DFT results

crystal  space group  case  functional  remark  result
wurtzite AlN  P63mc  Ag on Al's site, charge -1, spin 1/2, about C3v symmetry  DD-PBE0 on HSE06 geometries  -  summed spin population Σρ(Ag) 0.32 electrons; summed spin population Σρ(Al) 0.01 electrons; summed spin population Σρ(N) 0.67 electrons
ZnO  -  Ag on the Zn site complexed with a Zn vacancy, net charge 0, electron spin 1/2, roughly Cs local symmetry  PBEsol on HSE06 geometries  not a gapped ground state in this method  summed spin population Σρ(Ag) 0.00 electrons; summed spin population Σρ(O) 0.88 electrons; summed spin population Σρ(Zn) 0.13 electrons